Calculated properties

TaMoCo2 (space group Cmmm); DFT-PBEsol; density: 12.56 g/cm³; mean distance to the nearest neighbour: 2.624 Å; lattice constant a: 5.348 Å; lattice constant b: 7.248 Å; lattice constant c: 2.693 Å; mean distance from the Co site to its 12 nearest neighbours: 2.644 Å
NbZn3Pt4 (space group I4/mmm); DFT-r2SCAN; density: 14.86 g/cm³; mean distance to the nearest neighbour: 2.724 Å; lattice constant a: 5.723 Å; lattice constant c: 7.296 Å; mean distance from Nb to its 12 nearest neighbours: 2.770 Å; mean distance from Zn to its 12 nearest neighbours: 2.770 Å
Eu6STe5 (space group C2/m); DFT-PBEsol; density: 7.076 g/cm³; mean distance to the nearest neighbour: 3.086 Å; lattice constant a: 23.07 Å; lattice constant b: 4.430 Å; lattice constant c: 7.702 Å; β of the conventional cell: 109.4 °
TaSnSSe3 (space group P3m1); r2SCAN+D3(BJ); density: 6.852 g/cm³; mean distance to the nearest neighbour: 2.621 Å; lattice constant a: 3.551 Å; lattice constant c: 12.62 Å; mean distance from the Sn site to its 6 nearest neighbours: 2.691 Å
TiSnO4 (space group I-4m2); DFT-r2SCAN; density: 5.032 g/cm³; mean distance to the nearest neighbour: 1.989 Å; mean distance from Ti to its 6 nearest neighbours: 1.984 Å; mean distance from Sn to its 6 nearest neighbours: 2.046 Å
MnFeO2 (space group P4/mmm); rVV10; density: 5.087 g/cm³; mean distance to the nearest neighbour: 1.978 Å; lattice constant a: 3.957 Å; lattice constant c: 2.977 Å; mean distance from the O site to its 4 nearest neighbours: 1.978 Å
Al2SnS (space group I-42d); DFT-r2SCAN; density: 3.428 g/cm³; mean distance to the nearest neighbour: 2.484 Å; lattice constant a: 5.801 Å; lattice constant c: 11.79 Å; mean distance from the S site to its 4 nearest neighbours: 2.439 Å
ordered GeS1.5Te0.5 (space group Pm); r2SCAN+D3(BJ); density: 4.594 g/cm³; mean distance to the nearest neighbour: 2.443 Å; lattice constant a: 6.225 Å; lattice constant b: 3.403 Å; lattice constant c: 6.298 Å; β of the conventional cell: 90.12 °
GaNbO4 (space group F-43m), +1.5% uniaxial strain along [110]; DFT-r2SCAN; density: 2.506 g/cm³; mean distance to the nearest neighbour: 1.821 Å; shortest distance from Nb to its first shell of neighbours: 1.832 Å; longest distance from Nb to its first shell of neighbours: 1.839 Å; mean transverse strain: -0.616 %
Pb2ZnSSe2 (space group P-3m1); DFT-r2SCAN; density: 7.506 g/cm³; mean distance to the nearest neighbour: 2.846 Å; lattice constant a: 4.092 Å; lattice constant c: 10.22 Å; mean distance from the Zn site to its 6 nearest neighbours: 2.739 Å
Ta2WRu2 (space group I4mm); DFT-r2SCAN; density: 15.65 g/cm³; mean distance to the nearest neighbour: 2.712 Å; lattice constant a: 3.183 Å; lattice constant c: 15.67 Å; mean distance from the Ru site to its 8 nearest neighbours: 2.748 Å
rock-salt CdS (space group Fm-3m), +1% uniaxial strain along [110]; DFT-r2SCAN; density: 5.873 g/cm³; mean distance to the nearest neighbour: 2.722 Å; shortest distance from S to its first shell of neighbours: 2.722 Å; longest distance from S to its first shell of neighbours: 2.739 Å; mean transverse strain: -0.301 %; vs expt.: unstrained CdS (hexagonal, P63mc): density = 4.83 g/cm³ (293 K)
SiWO5 (space group Amm2); DFT-r2SCAN; density: 6.058 g/cm³; mean distance to the nearest neighbour: 1.811 Å; lattice constant a: 3.647 Å; lattice constant b: 3.666 Å; lattice constant c: 11.97 Å; mean distance from the Si site to its 5 nearest neighbours: 1.823 Å
ScNaO2 (space group R-3m); DFT-HSE06; density: 2.925 g/cm³; mean distance to the nearest neighbour: 2.111 Å; lattice constant a: 3.221 Å; lattice constant c: 18.94 Å; mean distance from Na to its 2 nearest neighbours: 2.102 Å
HfTi2C2 (space group Immm); DFT-r2SCAN; density: 7.523 g/cm³; mean distance to the nearest neighbour: 2.151 Å; mean distance from C to its 6 nearest neighbours: 2.183 Å
MgAg2SiS4 (space group P-42m); DFT-r2SCAN; density: 3.806 g/cm³; mean distance to the nearest neighbour: 2.283 Å; lattice constant a: 5.432 Å; lattice constant c: 5.860 Å; mean distance from the Si site to its 4 nearest neighbours: 2.140 Å
ordered In0.5Sc0.5N (space group I-42d); DFT-r2SCAN; density: 5.171 g/cm³; mean distance to the nearest neighbour: 2.122 Å; lattice constant a: 4.928 Å; lattice constant c: 9.934 Å; mean distance from the Sc site to its 4 nearest neighbours: 2.105 Å
V5Au (space group Cmmm); DFT-r2SCAN; density: 9.041 g/cm³; mean distance to the nearest neighbour: 2.496 Å; lattice constant a: 4.414 Å; lattice constant b: 12.26 Å; lattice constant c: 3.066 Å; mean distance from the V site to its first shell of neighbours: 2.762 Å
Y2ZrNiCu2Al3 (space group Amm2); DFT-r2SCAN; density: 5.520 g/cm³; mean distance to the nearest neighbour: 2.643 Å; lattice constant a: 3.959 Å; lattice constant b: 11.96 Å; lattice constant c: 6.810 Å; mean distance from the Zr site to its 11 nearest neighbours: 2.956 Å
TiSi2O6 (space group C2); DFT-r2SCAN; density: 2.575 g/cm³; mean distance to the nearest neighbour: 1.640 Å; lattice constant a: 9.314 Å; lattice constant b: 4.914 Å; lattice constant c: 5.638 Å; β of the conventional cell: 91.01 °
WPt2Al (space group P4/mmm); DFT-PBEsol; density: 17.03 g/cm³; mean distance to the nearest neighbour: 2.701 Å; lattice constant a: 2.757 Å; lattice constant c: 7.714 Å; mean distance from the Pt site to its 12 nearest neighbours: 2.747 Å
ScAg2Si2 (space group I4/mmm); DFT-PBEsol; density: 6.192 g/cm³; mean distance to the nearest neighbour: 2.513 Å; lattice constant a: 3.976 Å; lattice constant c: 10.75 Å; mean distance from the Sc site to its 16 nearest neighbours: 3.184 Å
Rb3AgF4 (space group Immm); DFT-r2SCAN; density: 4.424 g/cm³; mean distance to the nearest neighbour: 2.502 Å; lattice constant a: 3.712 Å; lattice constant b: 6.651 Å; lattice constant c: 13.39 Å; mean distance from Rb to its 6 nearest neighbours: 2.845 Å
Rb2SnCl2I4 (space group C2/m); DFT-r2SCAN; density: 4.060 g/cm³; mean distance to the nearest neighbour: 2.853 Å; lattice constant a: 13.37 Å; lattice constant b: 8.172 Å; lattice constant c: 8.258 Å; β of the conventional cell: 128.1 °